Computed values

When Y2AuN (space group Cmcm) is calculated with r²SCAN, the G-modulus is 41.6 GPa, the E-modulus is 111 GPa, the Poisson's ratio (μ) is 0.33, the crystallographic density D$_{x}$ is 8.50 g cm⁻³, the bulk modulus is 110 GPa and the universal anisotropy index A^U is 1.9.
We ran r2SCAN+rVV10 on SnGeSe2 (space group Pmc21) and found that its G-modulus is 20.6 GPa, its E-modulus is 50.4 GPa, its Poisson's ratio (μ) is 0.22, its crystallographic density D$_{x}$ is 5.73 g cm⁻³, its bulk modulus is 28.2 GPa and its universal anisotropy index A^U is 1.4.